Computed values

Calculations on Fe impurity in OsAl (Pm-3m) (chemical potentials bounded by the elemental phases or spontaneous vacancy formation, competing compounds not considered) with PBEsol on r2SCAN geometries (remark: the same calculation in r2SCAN missed its lab check) yield an equilibrium activation energy of diffusion by Al vacancies, from its most stable site (Os-rich) of 6.58 eV and an equilibrium activation energy of diffusion by Al vacancies, from its most stable site (Al-rich) of 8.63 eV.

Calculations on Ni impurity in RhAl (Pm-3m) (chemical potentials bounded by the elemental phases or spontaneous vacancy formation, competing compounds not considered) with optB86b-vdW on r2SCAN geometries (remark: the same calculation in r2SCAN missed its lab check) yield an equilibrium activation energy of diffusion by Al vacancies, from its most stable site (Rh-rich) of 2.89 eV and an equilibrium activation energy of diffusion by Al vacancies, from its most stable site (Al-rich) of 6.62 eV.

Calculations on K impurity in Ru<sub>2</sub>Al<sub>3</sub> (I4/mmm) (chemical potentials bounded by the elemental phases or spontaneous vacancy formation, competing compounds not considered) with r2SCAN (remark: this method missed its lab check; this route is in doubt) yield an equilibrium activation energy of diffusion by Al vacancies, from its most stable site (Ru-rich) of 3.02 eV and an equilibrium activation energy of diffusion by Al vacancies, from its most stable site (Al-rich) of 6.22 eV.

With RPBE on r2SCAN geometries, we obtain for Sn impurity in PtAl<sub>2</sub> (Fm-3m) (chemical potentials bounded by the elemental phases or spontaneous vacancy formation, competing compounds not considered) (remark: the same calculation in r2SCAN missed its lab check) an equilibrium activation energy of diffusion by Al vacancies, from its most stable site (Pt-rich) of 1.51 eV and an equilibrium activation energy of diffusion by Al vacancies, from its most stable site (Al-rich) of 3.49 eV.

Calculations on dissolved Si in ScAl (Pm-3m) (rich limits set by the pure elements or spontaneous vacancies, ignoring other compounds) with PBEsol on r2SCAN geometries (remark: the same calculation in r2SCAN missed its lab check; this route is in doubt) yield an equilibrium activation energy of diffusion by Al vacancies, from its most stable site (Sc-rich) of 2.95 eV and an equilibrium activation energy of diffusion by Al vacancies, from its most stable site (Al-rich) of 3.88 eV.

Calculations on Pd impurity in NbAl<sub>3</sub> (I4/mmm) (chemical potentials bounded by the elemental phases or spontaneous vacancy formation, competing compounds not considered) with optB86b-vdW on r2SCAN geometries (remark: the same calculation in r2SCAN missed its lab check) yield an equilibrium activation energy of diffusion by Al vacancies, from its most stable site (Nb-rich) of 3.72 eV and an equilibrium activation energy of diffusion by Al vacancies, from its most stable site (Al-rich) of 5.20 eV.

With r2SCAN, we obtain for W impurity in AuAl<sub>2</sub> (Fm-3m) (chemical potentials bounded by the elemental phases or spontaneous vacancy formation, competing compounds not considered) (remark: this method missed its lab check) an equilibrium activation energy of diffusion by Al vacancies, from its most stable site (Au-rich) of 2.59 eV and an equilibrium activation energy of diffusion by Al vacancies, from its most stable site (Al-rich) of 4.27 eV.